Computed values

compound, space group, case, method, remark, formation energy [eV]
VTaO4, I41md, "neutral O vacancy (next to 2 Ta and 1 V), 36-atom cell, from the pure elements", r²SCAN+D3(BJ)-ATM, doubtful: it includes the strain energy of another functional's geometry, 6.3
Ge₆SSe₄Te, "P3m1, #156", "neutral Te vacancy, 48-atom cell, chemical potentials of the pure elements", N12, doubtful: it includes the strain energy of another functional's geometry, 1.6
SnGe₆Si₉, "Pm, #6", "neutral H interstitial, 32-atom cell, chemical potentials of the pure elements", rev-vdW-DF2, doubtful: it includes the strain energy of another functional's geometry, 1.5
HfSbTe, "C2/m, #12", "neutral Hf vacancy, 30-atom cell, chemical potentials of the pure elements", PET-OMAD-S (machine-learned potential), -, 2.9
Ca₅Al₄, "C2/m, #12", "neutral Al vacancy (next to 2 Al), 36-atom host supercell, Al-rich regime", DFT (PBEsol), -, 0.7
BSiPN₄, "R3, #146", "neutral F interstitial, 49-atom cell, chemical potentials of the pure elements", r²SCAN+D4, -, -1.5
RhAl₆Ge₂, "P31m, #157", "neutral Al vacancy (11-fold site), 54-atom cell, chemical potentials of the pure elements", r2SCAN meta-GGA, doubtful, 0.3
Ti3Ta3C4Si2, P-3m1, "neutral C interstitial, 48-atom cell, from the pure elements", HSE06 hybrid DFT, doubtful: it includes the strain energy of another functional's geometry, 0.3
SrZn2P2, P-3m1, "neutral Zn vacancy, 30-atom cell, from the pure elements", r2SCAN meta-GGA, -, 2.7
Sr5Ge2Si, I4/mcm, "neutral N interstitial, 32-atom cell, from the pure elements", DFT (PBEsol), -, -1.1
Sr₃GaO, "Pm3̄m, #221", "neutral Ga vacancy, 40-atom cell, chemical potentials of the pure elements", r2SCAN meta-GGA, doubtful, 1.3
InGa₂Te₄, "I4̄, #82", "neutral Ga on the In site, 35-atom cell, chemical potentials of the pure elements", DFT (PBEsol), -, 0.0
Sc6Si2Te3Se, P-1, "neutral Sc-on-Si antisite, 36-atom cell, from the pure elements", r²SCAN+SOC, doubtful: it includes the strain energy of another functional's geometry, 4.1
Sb₄Se₃Te₃, -, "neutral Sb vacancy (site 2 of 4) in a sheet, 20-atom cell, chemical potentials of the pure elements", r²SCAN+D4, doubtful: it includes the strain energy of another functional's geometry, 1.8
Pt₅S₄Se₆, "P3̄m1, #164", "neutral Se vacancy (site 3 of 3), 60-atom cell, chemical potentials of the pure elements", rVV10, -, 1.6
TiMo₃Se₈, "P6̄m2, #187", "neutral Ti self-interstitial, 36-atom cell, chemical potentials of the pure elements", DFT-LDA, doubtful: it includes the strain energy of another functional's geometry, -0.9
PbGe₂Br₆, "R3̄m, #166", "neutral Ge on the Pb site, 36-atom cell, chemical potentials of the pure elements", PET-OMAD-S (machine-learned potential), doubtful: it includes the strain energy of another functional's geometry, 0.9
Na4MgSi2Se6, C2, "neutral Cu interstitial, 26-atom cell, from the pure elements", DFT-LDA, doubtful: it includes the strain energy of another functional's geometry, 1.9
Zr₂RuGa₃, "P6₃/mmc, #194", "neutral Ru vacancy, 36-atom cell, chemical potentials of the pure elements", r2SCAN meta-GGA, -, 2.5
Sr₂IrAuIn₄, "Amm2, #38", "neutral In on the Au site, 32-atom cell, chemical potentials of the pure elements", vdW-DF3-opt2, doubtful: it includes the strain energy of another functional's geometry, 0.9
Ir₅Co₇, "Pmm2, #25", "neutral Ir vacancy (site 1 of 5), 48-atom host supercell, Ir-rich regime", r2SCAN meta-GGA, -, 2.1
Mg5ZnIn2, C2/m, "neutral Zn-on-Mg antisite (next to 8 Mg and 4 Zn), 32-atom cell, from the pure elements", DFT (PBEsol), -, -0.1
HfCrRuAl, "F4̄3m, #216", "neutral Al vacancy, 32-atom cell, chemical potentials of the pure elements", DFT-LDA, doubtful: it includes the strain energy of another functional's geometry, 5.0
Y₃CuAl₃Ge₂, "P31m, #157", "neutral Al on the Ge site, 27-atom cell, chemical potentials of the pure elements", PET-OMAD-S (machine-learned potential), -, 0.9
Co₂AlGe₂, "P3̄m1, #164", "neutral Al vacancy, 30-atom cell, chemical potentials of the pure elements", DFT (PBEsol), -, 2.4
Cd3ZnS4, Pm, "neutral S vacancy (site 3 of 8), 32-atom cell, from the pure elements", r²SCAN+D4, doubtful: it includes the strain energy of another functional's geometry, 3.3
Ba₂RuAlO₆, "R3̄m, #166", "neutral O vacancy (site 2 of 2), 40-atom cell, chemical potentials of the pure elements", MS0, not the ground state; doubtful: it includes the strain energy of another functional's geometry, 3.4
SnSi₆, "C2/m, #12", "neutral Si vacancy (site 3 of 6), 42-atom host supercell, Sn-rich regime", PET-OMAD-S (machine-learned potential), -, 1.6
TiNi4Cu, F-43m, "neutral Cu-on-Ni antisite, 24-atom cell, from the pure elements", r2SCAN meta-GGA, -, 0.4
Ba₃ScTi₂O₉, "P3̄m1, #164", "neutral Ba vacancy (site 1 of 2), 30-atom cell, chemical potentials of the pure elements", DFT (PBEsol), doubtful, 9.3
Hf₆VSb₂, "P31m, #157", "neutral Sb vacancy, 27-atom cell, chemical potentials of the pure elements", r2SCAN meta-GGA, -, 3.9
glaserite-type Cs₃NaMo₂O₈, -, "neutral He interstitial, 28-atom cell, chemical potentials of the pure elements", r2SCAN meta-GGA, -, 0.4